Calculated properties

With DFT (PBEsol), we obtain for a (11-20)-oriented film of IrRhZn4Si2 (t ≈ 8 Å, outermost Ir atoms replaced with Co) a mean distance to the nearest neighbour of 2.377 Å, a height between the outermost atoms of 6.134 Å and a distance from a replaced site to the nearest atom of the rest of the film of 2.129 Å.
Calculations on the monoclinic Ca2Pd6Sb(100) surface (#12) (19.0 Å thin film) with r2SCAN meta-GGA yield a work function of 3.85 eV.
Calculations on a Bi_Pt center in Cu3Au-type CrPt3 (substituted fraction x = 1/24) with r2SCAN meta-GGA yield a lattice constant a of 3.924 Å, a mean distance from the doped site to its 12 nearest neighbours of 2.835 Å and a change in volume per atom of 2.323 %.
With r2SCAN meta-GGA, we obtain for monoclinic Sr2SnS3 (#15) (remark: doubtful) an electron effective mass of 0.28 electron masses.
With DFT (PBEsol), we obtain for the (11-20) surface of HCoO2 (R-3m) (11.4 Å film) (remark: doubtful) a work function of 4.88 eV.
Calculations on the tetragonal Rh3Sn(100) surface (#139) (4.0 Å thin film) with SCAN+rVV10 yield a work function of 4.80 eV.
Calculations on cubic PtBiS (#198) with MS-B86bl yield a theoretical band gap of 0.00 eV.
Calculations on monoclinic Au8CdCu5Zn2 (#8) (far configuration) with r2SCAN meta-GGA (remark: doubtful) yield an interaction energy of the pair (negative for attraction) of -0.325 eV.